* LaTiP2 (lanthanum titanium phosphide) (space group R-3m): r2SCAN-L calculated band gap E<sub>g</sub> 0.00 eV
* orthorhombic Cd<sub>3</sub>Pb<sub>2</sub>SeTe<sub>4</sub> (space group #71): SevenNet-0 (machine-learned potential) (remark: without LO-TO splitting) highest-frequency Γ mode without LO–TO splitting 128 1/cm